Computed values

amorphous ZrSiO₄ network, reaction Si-O + H2 → Si-H + H-O of one molecule with one Si-O bond, at one 1.65 Å bond picked as typical, with the attacked Si bonded to 4 O, and the leaving O to 1 Si and 2 Zr at angles of 98° and 139° to the bond by r²SCAN+rVV10 (remark: not checked against measurements; a learned potential made the glass; the search is unsure in glasses with a metal) -> E(pre-reaction complex) − E(empty glass) − E(free molecule) 0.12 eV
hydrogenated amorphous Si network (H₁₂Si₁₀₈) in which 10% of the atoms are H, reaction Si-Si + H2S → Si-SH + H-Si of one molecule with one Si-Si bond, at one 2.35 Å bond picked for a low transition state, with the attacked Si bonded to 4 Si, and the leaving Si to 4 Si at angles of 99°, 104° and 119° to the bond by r²SCAN+rVV10 (remark: not checked against measurements; a learned potential made the glass; some cells of the glass have a lower form) -> E(pre-reaction complex) − E(empty glass) − E(free molecule) -0.33 eV
amorphous sp²-bonded BN, reaction B-N + H2S → B-SH + H-N of one molecule with one B-N bond, at one 1.51 Å bond picked as typical, with the attacked B bonded to 3 N, and the leaving N to 3 B at angles of 102° and 125° to the bond by r²SCAN+rVV10 (remark: not checked against measurements; the glass is a bond-switching model) -> E(pre-reaction complex) − E(empty glass) − E(free molecule) -0.17 eV
silicon-rich hydrogenated amorphous silicon nitride (SiN:H) with 13% H (modelled as Si52N56H16), reaction Si-H + HBr → Si-Br + H2 of one molecule with one Si-H bond, at one 1.48 Å bond picked as typical, with the attacked Si bonded to 1 H, 2 N and 1 Si, and the leaving H to 1 Si by rev-vdW-DF2 on r²SCAN+rVV10 geometries (remark: not checked against measurements; the glass is a bond-switching model; other bonds change too; the molecule is no longer intact at the start) -> E(pre-reaction complex) − E(empty glass) − E(free molecule) -0.10 eV
amorphous La₂Si₂O₇ network, reaction Si-O + NH3 → Si-NH2 + H-O of one molecule with one Si-O bond, at one 1.62 Å bond picked for a low transition state, with the attacked Si bonded to 4 O, and the leaving O to 1 Si and 2 La at angles of 85° and 125° to the bond by r²SCAN+rVV10 (remark: not checked against measurements; a learned potential made the glass; other bonds change too; the search is unsure in glasses with a metal) -> E(pre-reaction complex) − E(empty glass) − E(free molecule) -1.14 eV
amorphous WO₃ network, reaction W-O + HCl → W-Cl + H-O of one molecule with one W-O bond, at one 1.93 Å bond picked as typical, with the attacked W bonded to 6 O, and the leaving O to 2 W at an angle of 109° to the bond by PBE0-D3(BJ) on r²SCAN+rVV10 geometries (remark: not checked against measurements; a learned potential made the glass; its cells are open ones, with large voids; the search is unsure in glasses with a metal) -> E(pre-reaction complex) − E(empty glass) − E(free molecule) -0.47 eV
amorphous GeSe, reaction Ge-Ge + H2O → Ge-OH + H-Ge of one molecule with one Ge-Ge bond, at one 2.59 Å bond picked for a low transition state and for a low product, with the attacked Ge bonded to 2 Se and 1 Ge, and the leaving Ge to 3 Se and 1 Ge at angles of 107°, 116° and 122° to the bond by r²SCAN on r²SCAN+rVV10 geometries (remark: not checked against measurements; a learned potential made the glass) -> E(pre-reaction complex) − E(empty glass) − E(free molecule) 0.13 eV
amorphous As₂Se₃ network, reaction As-Se + HF → As-F + H-Se of one molecule with one As-Se bond, at one 2.41 Å bond picked as typical, with the attacked As bonded to 3 Se, and the leaving Se to 2 As at an angle of 94° to the bond by r²SCAN on r²SCAN+rVV10 geometries (remark: not checked against measurements; a learned potential made the glass) -> E(pre-reaction complex) − E(empty glass) − E(free molecule) -0.30 eV
amorphous SiOCN with 11% H (modelled as Si40O40N18C10H14), reaction Si-O + CH3OH → Si-OCH3 + H-O of one molecule with one Si-O bond, at one 1.64 Å bond picked as typical, with the attacked Si bonded to 2 O and 2 C, and the leaving O to 2 Si at an angle of 120° to the bond by PBE0-D3(BJ) on r²SCAN+rVV10 geometries (remark: not checked against measurements; the glass is a bond-switching model) -> E(pre-reaction complex) − E(empty glass) − E(free molecule) -0.73 eV
amorphous Al₃O₃N network, reaction Al-N + H2 → Al-H + H-N of one molecule with one Al-N bond, at one 1.93 Å bond picked for a low product, with the attacked Al bonded to 2 O and 2 N, and the leaving N to 4 Al at angles of 100°, 107° and 107° to the bond by r²SCAN+rVV10 (remark: not checked against measurements; a learned potential made the glass; other bonds change too; the search is unsure in glasses with a metal) -> E(pre-reaction complex) − E(empty glass) − E(free molecule) 1.30 eV
amorphous Hf₂Si₂O₅N₂ network, reaction Hf-N + H2 → Hf-H + H-N of one molecule with one Hf-N bond, at one 2.41 Å bond picked as typical, with the attacked Hf bonded to 5 O and 3 N, and the leaving N to 2 Si and 2 Hf at angles of 90°, 97° and 129° to the bond by rev-vdW-DF2 on r²SCAN+rVV10 geometries (remark: not checked against measurements; a learned potential made the glass; the search is unsure in glasses with a metal) -> E(pre-reaction complex) − E(empty glass) − E(free molecule) 0.49 eV
hybrid organosilica glass (SiCOH) with CH₂ substituted for one in four bridging oxygens (simulation cell Si₃₂C₁₆O₄₈H₃₂), reaction Si-C + HBr → Si-Br + H-C of one molecule with one Si-C bond, at one 1.84 Å bond picked as typical, with the attacked Si bonded to 3 O and 1 C, and the leaving C to 2 H and 2 Si at angles of 110°, 110° and 110° to the bond by PBE0-D3(BJ) on r²SCAN+rVV10 geometries (remark: not checked against measurements; the glass is a bond-switching model) -> E(pre-reaction complex) − E(empty glass) − E(free molecule) -0.55 eV